Computed values

According to PET-OMat-S (machine-learned potential), Ba2SrSn2Sb4 [C2/m] has a cell volume per atom of 36.6 A^3/atom.
According to DFT-PBEsol, intermetallic MoAlCu₄ [C2] has an electronic DOS in a window of about ±0.4 eV centered on the Fermi energy of 0.691 states/eV per atom, a spin polarization around the Fermi energy of -1.25 %, a largest local spin magnetic moment μ_spin of 0.137 Bohr magnetons and a mixing energy relative to MoAl₅ and MoCu₅ in the R32 structure of -46.39 meV per atom.
At the HSEsol level, the (11-20) surface of KClF2 [R-3m] (8.6 Å film) (remark: doubtful: it includes the strain energy of another functional's geometry) shows a specific surface energy of 0.15 J/m^2.
At the HSEsol level, Si₇Ge₂Sn₅ [Cm] shows a calculated widest gap in the density of states around E_F of 0.308 eV and a calculated E_LUMO − E_HOMO of 0.308 eV.
At the r²SCAN+rVV10 level, intermetallic Sc₂PdCuAl₄ (0 1 0) [Amm2] (slab thickness = 10.3 Å) shows an electronic DOS in a window of about ±0.2 eV centered on the Fermi energy of 0.435 states/eV per atom.
At the r²SCAN+SOC level, the (110) surface of Mg4AgGa5 [P4/mmm] (8.5 Å film) shows an electron work function of 3.92 eV.
At the DFT-r2SCAN level, a neutral S vacancy (site 1 of 5) in a sheet of Ta2Mo3S10 (30-atom cell, from the pure elements) shows an E_f of 2.92 eV.
At the DFT-r2SCAN level, a P_As center in Ba₂ScAsO₆ [Fm3̄m] (1 out of 4) shows an energy of substitution of -1.58 eV.
According to PET-MAD-S 1.6 (machine-learned potential), the (1 0 0) surface plane of PtTe₅ (platinum telluride) [Cmmm] (slab thickness = 8.2 Å) has a specific surface energy of 0.60 J/m^2.
At the r²SCAN+rVV10 level, the (001) surface of Ti5CN4 [I4/mmm] (10.6 Å film) shows a specific surface energy of 1.88 J/m^2.
According to HSE06+D3(BJ), WMo2S5Te [Cm] (remark: doubtful: it includes the strain energy of another functional's geometry) has a formation enthalpy of -0.89 eV atom⁻¹.
According to DFT-HSE06, Ca2AuO2Cl [R-3m] has a Hill-averaged shear modulus G_H of 24.10 GPa, a VRH Young's modulus of 64.11 GPa, a single-crystal elastic constant C11 of 101.4 GPa, a single-crystal elastic constant C12 of 50.58 GPa, a single-crystal elastic constant C13 of 36.44 GPa and a single-crystal elastic constant C33 of 115.3 GPa.